DFT results

Task: estimate the revPBE result for FeSi (Pm-3m) (remark: doubtful: it includes the strain energy of another functional's geometry).
Answer: energy relative to the P213 structure 30.61 meV/atom

Task: estimate the PBEsol result for rutile-type SiO₂ (remark: doubtful: it includes the strain energy of another functional's geometry).
Answer: energy relative to the P213 structure 38.24 meV/atom